First-principles data

Task: estimate the HSE06 (on a learned potential's structures, which DFT didn't relax again where its forces were small, with any size correction from that potential's own relaxations, and in HSE06's lattice) result for spinel MnGa2O4 (ion: Li, by: interstitial, directions: 1).
Answer: HSE06 migration barrier of interstitial Li along the lowest-energy path 0.283 eV

Task: estimate the HSE06 (on a learned potential's structures, which DFT didn't relax again where its forces were small, with any size correction from that potential's own relaxations, and in HSE06's lattice) result for pyrochlore Y2Ti2O7 (Fd-3m) (ion: Li, by: interstitial, directions: 1).
Answer: HSE06 migration barrier of interstitial Li along the lowest-energy path 1.76 eV

Q: What does a search for hops corrected in HSE06 (with a learned potential, which alone relaxed some or all structures) give for orthorhombic calcium zirconium oxide (Ca2ZrO4) (Pbam) (ion: Li, by: interstitial, directions: 1)?
A: The HSE06 migration barrier of interstitial Li along the lowest-energy path is 1.137 eV.

Task: estimate the HSE06 (on a learned potential's structures, which DFT didn't relax again where its forces were small, with any size correction from that potential's own relaxations, and in HSE06's lattice) result for O'3-NaNiO2 (C2/m) (ion: Li, by: interstitial, directions: 1).
Answer: HSE06 migration barrier of interstitial Li along the lowest-energy path 0.634 eV

Q: What does HSE06 (on a learned potential's structures, which DFT didn't relax again where its forces were small, with any size correction from that potential's own relaxations, and in HSE06's lattice) give for Fe2Ge3O8 (C2/m) (ion: Li, by: interstitial, directions: 1)?
A: The HSE06 migration barrier of interstitial Li along the lowest-energy path is 0.153 eV.

Q: What does HSE06 (on a learned potential's structures, which DFT didn't relax again where its forces were small, with any size correction from that potential's own relaxations, and in HSE06's lattice) give for tetragonal zircon BiVO4 (ion: Li, by: interstitial, directions: 1)?
A: The HSE06 migration barrier of interstitial Li along the lowest-energy path is 0.04 eV.

Task: estimate the a search for hops corrected in HSE06 (with a learned potential, which alone relaxed some or all structures) result for tetragonal calcium beryllium nitride (CaBe2N2) (I4/mcm) (ion: Li, by: interstitial, directions: 1).
Answer: HSE06 migration barrier of interstitial Li along the lowest-energy path 1.417 eV

Task: estimate the HSE06 (on a learned potential's structures, which DFT didn't relax again where its forces were small, with any size correction from that potential's own relaxations, and in HSE06's lattice) result for tetragonal barium zirconium nitride (BaZrN2) (P4/nmm) (ion: Li, by: interstitial, directions: 1).
Answer: HSE06 migration barrier of interstitial Li along the lowest-energy path 0.752 eV

Q: What does HSE06 (on a learned potential's structures, which DFT didn't relax again where its forces were small, with any size correction from that potential's own relaxations, and in HSE06's lattice) give for monoclinic MnBO3 (C2/c) (ion: Li, by: interstitial, directions: 1)?
A: The HSE06 migration barrier of interstitial Li along the lowest-energy path is 0.82 eV.